Simulation summary

r2SCAN meta-GGA run on HgF2 (Fm-3m) finished: hole mass (harmonic mean over directions) = 2.513 m_e
GFN1-xTB (tight binding) run on zinc-blende BP, +1.2% biaxial strain in the (001) plane finished: hole mass (harmonic mean over directions) = 0.229 m_e, energy relative to the unstrained cell = 3.594 meV/atom, mean in-plane stress, positive in tension = 3.929 GPa
DFT (PBEsol) run on InAl2As3 (P3m1) finished: hole mass (harmonic mean over directions) = 0.157 m_e
DFT (PBEsol) run on Au2S (Pn-3m), at 1 GPa finished: hole mass (harmonic mean over directions) = 0.387 m_e
PBEsol+D3(BJ)+SOC run on hexagonal TeZn (P6_3mc), at 1.5 GPa finished: hole mass (harmonic mean over directions) = 0.179 m_e; vs measured: TeZn (F-43m) at ambient pressure: hole mass 0.68 m_e
GFN1-xTB (tight binding) run on w-BN, at 2.5 GPa finished: hole mass (harmonic mean over directions) = 0.974 m_e
PBE+D3(BJ) run on wurtzite OZn, +2.4% biaxial strain in the (0001) plane finished: hole mass (harmonic mean over directions) = 0.488 m_e, energy relative to the unstrained cell = 7.790 meV/atom, mean in-plane stress, positive in tension = 4.333 GPa; vs measured: unstrained OZn (wurtzite, P63mc): hole mass 0.59 m_e (single value)
r2SCAN meta-GGA run on tetragonal MgPb2Se2Te (I4/mmm) finished: hole mass (harmonic mean over directions) = 0.270 m_e
PW91 run on cristobalite-like BO4P, at 4.5 GPa (remark: doubtful) finished: hole mass (harmonic mean over directions) = 2.179 m_e
DFT (PBEsol) run on cubic SZn, +3% uniaxial strain along [001] finished: hole mass (harmonic mean over directions) = 0.360 m_e, energy relative to the unstrained cell = 3.096 meV/atom, uniaxial stress, positive in tension = 1.858 GPa; vs measured: unstrained SZn (zincblende, F-43m): hole mass 0.59 m_e (300 K)
PBE+D3(BJ) run on 2H-S2Sn, +2% biaxial strain in the (0001) plane, other dimensions held finished: hole mass (harmonic mean over directions) = 0.449 m_e, energy relative to the unstrained cell = 7.927 meV/atom, mean in-plane stress, positive in tension = 2.887 GPa
LDA (VWN) run on tetragonal BeS2Zn (P-4m2), -3.6% uniaxial strain along [001] finished: hole mass (harmonic mean over directions) = 0.424 m_e
DFT (PBE) run on rock-salt CaSe (Fm-3m) finished: hole mass (harmonic mean over directions) = 0.390 m_e
GFN1-xTB (tight binding) run on 3C-CSi, -1.2% biaxial strain in the (001) plane (remark: doubtful) finished: hole mass (harmonic mean over directions) = 0.727 m_e; vs measured: unstrained CSi (3C, F-43m): hole mass 0.45 m_e
DFT (PBE) run on rhombohedral Li4SSe (R-3m), 1 + 1 superlattice finished: hole mass (harmonic mean over directions) = 0.644 m_e, shear modulus (Hill average) = 29.15 GPa, Young's modulus (Hill average) = 69.25 GPa, Poisson's ratio (Hill average) = 0.188, longitudinal speed of sound in a polycrystal = 5.750 km/s, transverse speed of sound in a polycrystal = 3.565 km/s
DFT (PBE) run on rock-salt BrNa (Fm-3m), at 4 GPa finished: hole mass (harmonic mean over directions) = 0.857 m_e
DFT (PBEsol) run on zinc-blende AlAs (F-43m) finished: hole mass (harmonic mean over directions) = 0.232 m_e, shear modulus (Hill average) = 39.70 GPa, Young's modulus (Hill average) = 100.6 GPa, elastic constant C11 = 107.7 GPa, elastic constant C12 = 54.16 GPa; vs measured: shear modulus 42.4 GPa, Young's modulus 116 GPa, C11 119.9 GPa (zincblende), C12 57.5 GPa (zincblende)
mBJ run on cubic perovskite H3KMg, -2.25% uniaxial strain along [111] finished: hole mass (harmonic mean over directions) = 1.112 m_e
DFT-LDA run on rhombohedral AsCa2I (R-3m) finished: hole mass (harmonic mean over directions) = 0.534 m_e
DFT-LDA run on zinc-blende GaSb (F-43m), at 2 GPa finished: hole mass (harmonic mean over directions) = 0.054 m_e; vs measured: GaSb (F-43m) at ambient pressure: hole mass 0.4 m_e (approximate)
RPBE run on ZnGeN2 (R-3m), -2.4% biaxial strain in the (0001) plane (remark: doubtful) finished: hole mass (harmonic mean over directions) = 0.629 m_e
DFT (PBE) run on zinc-blende CdS (F-43m), -1.5% biaxial strain in the (111) plane finished: hole mass (harmonic mean over directions) = 0.298 m_e, energy relative to the unstrained cell = 3.788 meV/atom, mean in-plane stress, positive in tension = -1.460 GPa; vs measured: unstrained CdS (phase not stated): hole mass 0.8 m_e (weighted average)
DFT (PBEsol) run on tetragonal CdCl4Tl2 (I4/mmm), on the lattice of Cs2CdCl4 (remark: doubtful) finished: hole mass (harmonic mean over directions) = 1.291 m_e
r2SCAN meta-GGA run on TiSiC2 (P3m1), +2.25% uniaxial strain along [11-20] (remark: doubtful: the k-points may have missed a band edge, or a crossing of bands) finished: hole mass (harmonic mean over directions) = 0.410 m_e
DFT-LDA run on β-cristobalite O2Si (I-42d) finished: hole mass (harmonic mean over directions) = 3.667 m_e
BLYP run on trigonal AlBaGeH (P3m1), -2% biaxial strain in the (0001) plane (remark: doubtful) finished: hole mass (harmonic mean over directions) = 0.175 m_e
optB86b-vdW run on Al2BP3 (I-4m2), +1% uniaxial strain along [100], other dimensions held finished: hole mass (harmonic mean over directions) = 0.343 m_e
DFT (PBE) run on delafossite AgInO2 (R-3m), -0.5% biaxial strain in the (0001) plane (remark: doubtful: the gap is so narrow that the bands may be inverted) finished: hole mass (harmonic mean over directions) = 0.950 m_e
DFT-LDA run on cubic Ag3Cl4Rb (Pm-3m) finished: hole mass (harmonic mean over directions) = 0.746 m_e, shear modulus (Hill average) = 11.98 GPa, Young's modulus (Hill average) = 33.24 GPa, highest zone-centre vibration of the computed cell = 311.9 cm⁻¹, Poisson's ratio (Hill average) = 0.388, longitudinal speed of sound in a polycrystal = 3.556 km/s
DFT (PBE) run on trigonal AlGeHSr (P3m1), -1% biaxial strain in the (0001) plane finished: hole mass (harmonic mean over directions) = 0.216 m_e, energy relative to the unstrained cell = 2.061 meV/atom, mean in-plane stress, positive in tension = -1.590 GPa
DFT-LDA run on delafossite CuGaO2 (R-3m), +2.4% uniaxial strain along [0001] finished: hole mass (harmonic mean over directions) = 0.951 m_e, energy relative to the unstrained cell = 8.496 meV/atom, uniaxial stress, positive in tension = 10.55 GPa
r2SCAN meta-GGA run on tetragonal Al2AsSb (P-4m2), at 1 GPa finished: hole mass (harmonic mean over directions) = 0.229 m_e